PET-OMat-S+D3(BJ) (machine-learned potential) gives GaAlO3 (space group Cm) (+1.6% uniaxial strain along [001]) an energy difference ΔE with respect to the unstrained lattice of 2.115 meV atom⁻¹ and a uniaxial stress (+ tensile, − compressive) of 3.965 GPa.
PET-OMAD-S (machine-learned potential) predicts that an ultrathin sheet of W2SeTe3 (strained +1.5% along both in-plane axes) has an energy difference ΔE with respect to the unstrained lattice of 5.878 meV atom⁻¹ and a mean in-plane 2D stress (positive = tensile) of 1.752 N/m.
MACE-MPA-0 (machine-learned potential) predicts that Fe3Co2Ni7 (space group Pmmm, orthorhombic) (-1% (001) biaxial strain) has an energy difference ΔE with respect to the unstrained lattice of 1.926 meV atom⁻¹ and a direction-averaged in-plane stress σip (positive for tension) of -2.819 GPa.
SevenNet-0 (machine-learned potential) predicts that AlTaO4 (space group C2/m, monoclinic) (-2% (001) biaxial strain) has an energy difference ΔE with respect to the unstrained lattice of 11.14 meV atom⁻¹ and a direction-averaged in-plane stress σip (positive for tension) of -7.608 GPa.
LDA gives GeS (space group R3m, rhombohedral) (+0.75% (0001) biaxial strain) an energy difference ΔE with respect to the unstrained lattice of 0.809 meV atom⁻¹ and a direction-averaged in-plane stress σip (positive for tension) of 0.954 GPa.
PBEsol predicts that NaSi2N3 (space group Cmc2_1, orthorhombic) (+3.38% [100]/[001] shear strain) has an energy difference ΔE with respect to the unstrained lattice of 3.362 meV atom⁻¹ and a τ_shear of 3.004 GPa.
MACE-MPA-0 (machine-learned potential) predicts that KInP2S7 (space group C2, monoclinic) (+3% biaxial strain parallel to (010), zero out-of-plane strain) has an energy difference ΔE with respect to the unstrained lattice of 6.326 meV atom⁻¹ and a direction-averaged in-plane stress σip (positive for tension) of 1.194 GPa.
PBEsol predicts that cubic BP (+3% (001) biaxial strain) has an energy difference ΔE with respect to the unstrained lattice of 23.54 meV atom⁻¹ and a direction-averaged in-plane stress σip (positive for tension) of 10.51 GPa.